compound  case  method  remark  stable charge state with the Fermi level at the valence band maximum of bixbyite In$_{2}$O$_{3}$ [e]  ground-state defect charge q for ε$_{F}$ at the conduction-band minimum of In$_{2}$O$_{3}$ (bixbyite) [e]
V_O–N complex near the a-Al$_{2}$O$_{3}$/bixbyite In$_{2}$O$_{3}$(001) interface  in bixbyite In$_{2}$O$_{3}$, 0.0 Å from interface 1  DFT-r2SCAN  one site in one model; shallow levels aren't counted; includes a wider rearrangement of the stack  3  -1